First-principles data

Within LAK with a full core hole on r2SCAN geometries, an O atom (of a hydroxyl; neighbours In at 2.23 Å (which has 5 O), In at 2.25 Å (5 O), In at 2.29 Å (6 O); H at 0.993 Å; 0.99 Å from the defect) at interstitial H (charge +1; as a hydroxyl; nearest metals Zn at 2.3 Å, In at 2.6 Å, In at 2.7 Å, In at 2.8 Å and In at 3.0 Å) in amorphous In-Zn-O with In:Zn = 2:1 (1 eV broadening, energies calibrated against the measured ZnO peak) (remark: not checked against measurements; a learned potential made the glass) is found to have an oxygen K-edge photoabsorption cross section at peak 1 of 2 of 0.85 Mb and an oxygen K-edge photoabsorption cross section at peak 2 of 2 of 1.30 Mb.
An O atom (neighbours Zn at 1.97 Å (which has 5 O), Zn at 2.01 Å (4 O), Zn at 2.07 Å (4 O), In at 2.17 Å (6 O)) in amorphous In-Zn-O with In:Zn = 1:3 (no defects, quench #7, broadening = 1 eV, energy calibrated to expt. ZnO peak) was studied in LAK with a full core hole on r2SCAN geometries (remark: not checked against measurements; a learned potential made the glass), where its oxygen K-edge photoabsorption cross section at peak 1 of 4 equals 0.80 Mb, its oxygen K-edge photoabsorption cross section at peak 2 of 4 equals 0.90 Mb, its σ_peak (O K-edge XAS, peak 3 of 4) equals 0.65 Mb and its O K-edge XAS peak cross-section (peak 4 of 4) equals 0.40 Mb.
Within r2SCAN with half a core hole, an O atom (of a hydroxyl; neighbours Zn at 2.18 Å (which has 5 O), In at 2.24 Å (5 O), In at 2.25 Å (5 O); H at 0.986 Å; 0.99 Å from the defect) at interstitial H (charge +1; as a hydroxyl; nearest metals Zn at 2.3 Å, Zn at 2.3 Å, Zn at 2.6 Å, In at 2.6 Å and In at 2.8 Å) in amorphous In-Zn-O with In:Zn = 1:1 (1 eV broadening, energies calibrated against the measured ZnO peak) (remark: not checked against measurements; a learned potential made the glass) is found to have an oxygen K-edge photoabsorption cross section at peak 1 of 2 of 0.61 Mb and an oxygen K-edge photoabsorption cross section at peak 2 of 2 of 1.43 Mb.
An O atom (neighbours Ga at 1.89 Å (which has 4 O), In at 2.06 Å (5 O), In at 2.16 Å (6 O)) in low-density non-crystalline InGaZnO4 (mass density 5.53 g/cm³) (no defects, quench #6, broadening = 1 eV, energy calibrated to expt. ZnO peak) was studied in LAK with a full core hole on r2SCAN geometries (remark: not checked against measurements; a learned potential made the glass), where its oxygen K-edge photoabsorption cross section at peak 1 of 3 equals 1.21 Mb, its oxygen K-edge photoabsorption cross section at peak 2 of 3 equals 0.88 Mb and its σ_peak (O K-edge XAS, peak 3 of 3) equals 0.41 Mb.
Within r2SCAN with a full core hole, an O atom (neighbours Ga at 1.85 Å (which has 5 O), Ga at 1.87 Å (5 O), Ga at 1.99 Å (5 O)) in amorphous In-Ga-Zn-O (In:Ga:Zn = 1:4:1) (no defects, quench #5, broadening = 1 eV, energy calibrated to expt. ZnO peak) (remark: not checked against measurements; a learned potential made the glass) is found to have an oxygen K-edge photoabsorption cross section at peak 1 of 3 of 1.02 Mb, an oxygen K-edge photoabsorption cross section at peak 2 of 3 of 1.08 Mb and a σ_peak (O K-edge XAS, peak 3 of 3) of 0.86 Mb.
Within LAK with a full core hole on r2SCAN geometries, an O atom (neighbours Ga at 1.86 Å (which has 4 O), In at 2.10 Å (5 O), In at 2.14 Å (6 O)) in amorphous In-Ga-O with In:Ga = 2:1 (no defects, quench #8, broadening = 1 eV, energy calibrated to expt. ZnO peak) (remark: not checked against measurements; a learned potential made the glass) is found to have an oxygen K-edge photoabsorption cross section at peak 1 of 2 of 1.14 Mb and an oxygen K-edge photoabsorption cross section at peak 2 of 2 of 0.75 Mb.
An O atom (neighbours Zn at 1.99 Å (which has 4 O), Zn at 2.01 Å (4 O), Zn at 2.05 Å (4 O), In at 2.17 Å (5 O); 2.59 Å from the defect) at an O vacancy (charge +2; the missing O was bonded to 1 In and 3 Zn; nearest metals Zn at 1.9 Å, Zn at 2.3 Å, In at 2.3 Å, Zn at 2.6 Å and Zn at 2.9 Å) in amorphous In-Zn-O with In:Zn = 1:2 (1 eV broadening, energies calibrated against the measured ZnO peak) was studied in r2SCAN with a full core hole (remark: not checked against measurements; a learned potential made the glass), where its oxygen K-edge photoabsorption cross section at peak 1 of 2 equals 1.16 Mb and its oxygen K-edge photoabsorption cross section at peak 2 of 2 equals 0.41 Mb.
Within r2SCAN with a full core hole, an O atom (neighbours Ga at 1.80 Å (which has 4 O), In at 2.05 Å (5 O), In at 2.21 Å (6 O)) in amorphous In-Ga-O with In:Ga = 1:1 (no defects, quench #8, broadening = 1 eV, energy calibrated to expt. ZnO peak) (remark: not checked against measurements; a learned potential made the glass) is found to have an oxygen K-edge photoabsorption cross section at peak 1 of 3 of 0.90 Mb, an oxygen K-edge photoabsorption cross section at peak 2 of 3 of 0.97 Mb and a σ_peak (O K-edge XAS, peak 3 of 3) of 0.69 Mb.
An O atom (neighbours In at 2.05 Å (which has 5 O), In at 2.07 Å (5 O), In at 2.09 Å (6 O)) in amorphous In2O3 (defect-free, quenched sample 6, 1 eV broadening, energy scale calibrated to ZnO's measured peak) was studied in r2SCAN with half a core hole (remark: not checked against measurements; a learned potential made the glass), where its oxygen K-edge photoabsorption cross section at peak 1 of 3 equals 1.01 Mb, its oxygen K-edge photoabsorption cross section at peak 2 of 3 equals 0.96 Mb and its σ_peak (O K-edge XAS, peak 3 of 3) equals 0.46 Mb.
Within r2SCAN with a full core hole, an O atom (neighbours Zn at 2.02 Å (which has 5 O), In at 2.14 Å (6 O), In at 2.24 Å (5 O), In at 2.29 Å (5 O)) in amorphous In-Zn-O with In:Zn = 5:1 (no defects, quench #4, broadening = 1 eV, energy calibrated to expt. ZnO peak) (remark: not checked against measurements; a learned potential made the glass) is found to have an oxygen K-edge photoabsorption cross section at peak 1 of 3 of 1.28 Mb, an oxygen K-edge photoabsorption cross section at peak 2 of 3 of 0.64 Mb and a σ_peak (O K-edge XAS, peak 3 of 3) of 0.43 Mb.
An O atom (neighbours Ga at 1.90 Å (which has 4 O), Ga at 1.97 Å (5 O), Zn at 2.01 Å (4 O), Zn at 2.12 Å (5 O)) in amorphous Ga-Zn-O with Ga:Zn = 1:1 (quench 2, defect-free, rearranged to lower energy, 1 eV broadening, energies calibrated to expt. ZnO peak) was studied in r2SCAN with half a core hole (remark: not checked against measurements; a learned potential made the glass), where its oxygen K-edge photoabsorption cross section at peak 1 of 3 equals 1.23 Mb, its oxygen K-edge photoabsorption cross section at peak 2 of 3 equals 1.39 Mb and its σ_peak (O K-edge XAS, peak 3 of 3) equals 0.52 Mb.
An O atom (neighbours Ga at 1.87 Å (which has 4 O), Ga at 1.93 Å (4 O), Ga at 2.01 Å (4 O); 1.69 Å from the defect) at an O vacancy (charge +2; the missing O was bonded to 3 Ga; nearest metals Ga at 1.7 Å, Ga at 2.1 Å, Ga at 2.2 Å, Ga at 2.4 Å and Ga at 3.2 Å) in amorphous In-Ga-O with In:Ga = 1:5 (1 eV broadening, energies calibrated against the measured ZnO peak) was studied in r2SCAN with a full core hole (remark: not checked against measurements; a learned potential made the glass), where its oxygen K-edge photoabsorption cross section at peak 1 of 2 equals 1.67 Mb and its oxygen K-edge photoabsorption cross section at peak 2 of 2 equals 0.78 Mb.
Within LAK with a full core hole on r2SCAN geometries, an O atom (neighbours Ga at 1.81 Å (which has 4 O), Zn at 1.86 Å (4 O), Zn at 1.93 Å (4 O)) in amorphous In-Ga-Zn oxide (In:Ga:Zn = 1:1:4) (defect-free, quenched sample 6, 1 eV broadening, energy scale calibrated to ZnO's measured peak) (remark: not checked against measurements; a learned potential made the glass) is found to have an oxygen K-edge photoabsorption cross section at peak 1 of 4 of 0.95 Mb, an oxygen K-edge photoabsorption cross section at peak 2 of 4 of 0.94 Mb, a σ_peak (O K-edge XAS, peak 3 of 4) of 0.47 Mb and an O K-edge XAS peak cross-section (peak 4 of 4) of 0.48 Mb.
An O atom (neighbours Ga at 1.86 Å (which has 5 O), Ga at 1.87 Å (4 O), Ga at 1.93 Å (5 O)) in amorphous In-Ga-Zn-O (In:Ga:Zn = 2:3:1) (no defects, quench #4, broadening = 1 eV, energy calibrated to expt. ZnO peak) was studied in r2SCAN with a full core hole (remark: not checked against measurements; a learned potential made the glass), where its oxygen K-edge photoabsorption cross section at peak 1 of 2 equals 1.42 Mb and its oxygen K-edge photoabsorption cross section at peak 2 of 2 equals 0.40 Mb.
Within r2SCAN with half a core hole, the mean spectrum of 64 random O atoms in amorphous Ga-Zn-O with Ga:Zn = 2:1 (defects: none, broadening: 1 eV, energy calibration: ZnO peak (expt.)) (remark: not checked against measurements; a learned potential made the glass) is found to have an O K-edge XAS cross section at the maximum of the sole peak of 1.07 Mb.
Within r2SCAN with half a core hole, an O atom (neighbours Ga at 1.85 Å (which has 4 O), Zn at 1.90 Å (4 O), Zn at 1.91 Å (4 O)) in amorphous In-Ga-Zn-O (In:Ga:Zn = 1:3:2) (no defects, quench #6, broadening = 1 eV, energy calibrated to expt. ZnO peak) (remark: not checked against measurements; a learned potential made the glass) is found to have an oxygen K-edge photoabsorption cross section at peak 1 of 5 of 1.39 Mb, an oxygen K-edge photoabsorption cross section at peak 2 of 5 of 0.95 Mb, a σ_peak (O K-edge XAS, peak 3 of 5) of 0.50 Mb, an O K-edge XAS peak cross-section (peak 4 of 5) of 0.54 Mb and an O K-edge XAS peak cross-section (peak 5 of 5) of 0.52 Mb.
Within LAK with a full core hole on r2SCAN geometries, an O atom (of a hydroxyl; neighbours Zn at 2.03 Å (which has 4 O), In at 2.15 Å (6 O), In at 2.29 Å (6 O); H at 1.011 Å; 1.01 Å from the defect) at interstitial H (charge +1; as a hydroxyl; nearest metals In at 2.6 Å, Zn at 2.7 Å, In at 2.7 Å, Ga at 2.7 Å and In at 3.0 Å) in amorphous In-Ga-Zn-O (In:Ga:Zn = 2:1:2) (1 eV broadening, energies calibrated against the measured ZnO peak) (remark: not checked against measurements; a learned potential made the glass) is found to have an oxygen K-edge photoabsorption cross section at peak 1 of 2 of 0.93 Mb and an oxygen K-edge photoabsorption cross section at peak 2 of 2 of 1.65 Mb.
Within r2SCAN with half a core hole, an O atom (neighbours Zn at 1.89 Å (which has 4 O), Zn at 1.89 Å (4 O), In at 2.02 Å (5 O)) in amorphous In-Ga-Zn-O (In:Ga:Zn = 1:3:6) (no defects, quench #7, broadening = 1 eV, energy calibrated to expt. ZnO peak) (remark: not checked against measurements; a learned potential made the glass) is found to have an oxygen K-edge photoabsorption cross section at peak 1 of 2 of 1.39 Mb and an oxygen K-edge photoabsorption cross section at peak 2 of 2 of 0.68 Mb.
Within r2SCAN with half a core hole, an O atom (neighbours Zn at 1.86 Å (which has 4 O), Zn at 1.88 Å (4 O), Zn at 1.91 Å (4 O)) in amorphous Ga-Zn-O with Ga:Zn = 1:2 (no defects, quench #5, broadening = 1 eV, energy calibrated to expt. ZnO peak) (remark: not checked against measurements; a learned potential made the glass) is found to have an oxygen K-edge photoabsorption cross section at peak 1 of 4 of 1.10 Mb, an oxygen K-edge photoabsorption cross section at peak 2 of 4 of 0.78 Mb, a σ_peak (O K-edge XAS, peak 3 of 4) of 0.53 Mb and an O K-edge XAS peak cross-section (peak 4 of 4) of 0.51 Mb.
Within LAK with a full core hole on r2SCAN geometries, an O atom (neighbours Zn at 1.87 Å (which has 4 O), Ga at 1.92 Å (6 O), In at 2.03 Å (6 O)) in amorphous In-Ga-Zn-O (In:Ga:Zn = 3:1:1) (no defects, quench #8, broadening = 1 eV, energy calibrated to expt. ZnO peak) (remark: not checked against measurements; a learned potential made the glass) is found to have an oxygen K-edge photoabsorption cross section at peak 1 of 4 of 0.88 Mb, an oxygen K-edge photoabsorption cross section at peak 2 of 4 of 0.77 Mb, a σ_peak (O K-edge XAS, peak 3 of 4) of 0.79 Mb and an O K-edge XAS peak cross-section (peak 4 of 4) of 0.84 Mb.
An O atom (neighbours Zn at 1.95 Å (which has 4 O), Ga at 1.98 Å (5 O), Zn at 2.08 Å (4 O), In at 2.48 Å (6 O)) in amorphous In-Ga-Zn-O (In:Ga:Zn = 1:1:2) (no defects, quench #6, broadening = 1 eV, energy calibrated to expt. ZnO peak) was studied in r2SCAN with a full core hole (remark: not checked against measurements; a learned potential made the glass), where its oxygen K-edge photoabsorption cross section at peak 1 of 2 equals 1.27 Mb and its oxygen K-edge photoabsorption cross section at peak 2 of 2 equals 0.40 Mb.
Within r2SCAN with half a core hole, an O atom (neighbours Ga at 1.88 Å (which has 6 O), In at 2.19 Å (6 O), In at 2.20 Å (6 O)) in amorphous In-Ga-Zn-O (In:Ga:Zn = 3:2:1) (no defects, quench #5, broadening = 1 eV, energy calibrated to expt. ZnO peak) (remark: not checked against measurements; a learned potential made the glass) is found to have an oxygen K-edge photoabsorption cross section at peak 1 of 3 of 0.95 Mb, an oxygen K-edge photoabsorption cross section at peak 2 of 3 of 1.08 Mb and a σ_peak (O K-edge XAS, peak 3 of 3) of 0.72 Mb.
An O atom (of a hydroxyl; neighbours Zn at 1.98 Å (which has 4 O), In at 2.17 Å (6 O), Zn at 2.19 Å (5 O); H at 1.013 Å; 1.01 Å from the defect) at interstitial H (charge +1; as a hydroxyl; nearest metals Zn at 2.4 Å, Zn at 2.5 Å, In at 2.5 Å, Ga at 2.7 Å and In at 2.7 Å) in amorphous In-Ga-Zn-O (In:Ga:Zn = 2:1:3) (1 eV broadening, energies calibrated against the measured ZnO peak) was studied in r2SCAN with half a core hole (remark: not checked against measurements; a learned potential made the glass; includes a lasting rearrangement of the glass), where its oxygen K-edge photoabsorption cross section at peak 1 of 3 equals 0.84 Mb, its oxygen K-edge photoabsorption cross section at peak 2 of 3 equals 0.87 Mb and its σ_peak (O K-edge XAS, peak 3 of 3) equals 1.34 Mb.
An O atom (of a hydroxyl; neighbours Ga at 1.93 Å (which has 5 O), In at 2.41 Å (7 O); H at 0.971 Å; 0.97 Å from the defect) at interstitial H (charge +1; as a hydroxyl; nearest metals Ga at 2.3 Å, In at 2.7 Å, Ga at 3.1 Å, In at 3.3 Å and Ga at 3.3 Å) in amorphous In-Ga oxide (In:Ga = 1:2) (1 eV broadening, energy scale calibrated to ZnO's measured peak) was studied in r2SCAN with half a core hole (remark: not checked against measurements; a learned potential made the glass), where its oxygen K-edge photoabsorption cross section at peak 1 of 3 equals 1.51 Mb, its oxygen K-edge photoabsorption cross section at peak 2 of 3 equals 1.32 Mb and its σ_peak (O K-edge XAS, peak 3 of 3) equals 0.53 Mb.
Within r2SCAN with a full core hole, an O atom (neighbours Ga at 1.83 Å (which has 5 O), Ga at 1.92 Å (5 O), In at 2.27 Å (6 O), In at 2.50 Å (6 O)) in amorphous In-Ga-Zn-O (In:Ga:Zn = 1:2:1) (no defects, quench #7, broadening = 1 eV, energy calibrated to expt. ZnO peak) (remark: not checked against measurements; a learned potential made the glass) is found to have an oxygen K-edge photoabsorption cross section at peak 1 of 4 of 1.20 Mb, an oxygen K-edge photoabsorption cross section at peak 2 of 4 of 0.69 Mb, a σ_peak (O K-edge XAS, peak 3 of 4) of 0.81 Mb and an O K-edge XAS peak cross-section (peak 4 of 4) of 0.70 Mb.